Cr solute substituting for Fe at the screw dislocation with Burgers vector 1/2⟨111⟩ in iron (space group No. 229) (1/2⟨111⟩ dislocation, line along ⟨111⟩, one defect every 7.4 Å along the dislocation) was studied in RPBE, where its distance between Cr and its closest neighboring atom in the bulk equals 2.48 Å and its Löwdin atomic charge on Cr (bulk) equals 0.22 e. Cr substituting for Ga at a mixed (a+c) threading dislocation in gallium(III) nitride (space group No. 186) (1/3⟨11-23⟩ dislocation on (1-100), line parallel to [0001], energetically preferred core among those found, defect–defect distance along the line 10.4 Å) was studied in DFT-r2SCAN, where its nearest-neighbor distance of Cr at the dislocation core, charge state 0 equals 1.83 Å, its Löwdin atomic charge of Cr at the dislocation core (defect charge state 0) equals 1.22 e, its Hirshfeld magnetic moment of Cr at the dislocation core in charge state 0 equals 2.68 μ_B, its distance from the dislocation core center to the most stable site, q = 0 equals 4.2 Å and its excess Voronoi volume, in the undecorated dislocation core, of the lowest-energy site for defect charge 0 equals 8.5 %. Within DFT-r2SCAN, substitutional Cr on the Ga site at the Ga-core 90° Shockley partial in gallium(III) arsenide (space group No. 216) (Burgers vector 1/6⟨112⟩, line along ⟨110⟩, glide plane (111), core structure: glide set, with the double-period reconstruction, one defect per 16.0 Å of line) is found to have a nearest-neighbor distance of Cr at the dislocation core, charge state +1 of 2.5 Å, a Löwdin atomic charge of Cr at the dislocation core (defect charge state +1) of 0.89 e, a Hirshfeld magnetic moment of Cr at the dislocation core in charge state +1 of 3.69 μ_B, a distance from the dislocation core center to the most stable site, q = +1 of 2.5 Å and an excess Voronoi volume, in the undecorated dislocation core, of the lowest-energy site for defect charge +1 of 3.8 %. Within DFT-r2SCAN, Cr interstitial at the 90° Shockley partial dislocation in silicon (space group No. 227) (Burgers vector 1/6⟨112⟩, line along ⟨110⟩, glide plane (111), core structure: glide set, with the double-period reconstruction, one defect per 15.4 Å of line) is found to have a distance between chromium and its closest atom in the bulk, charge +1 of 2.47 Å, a net charge on the chromium atom from Löwdin population analysis, for the bulk defect with total charge +1 of 0.72 e and a Hirshfeld-projected atomic moment of chromium in the bulk for defect charge +1 of 3.52 μ_B.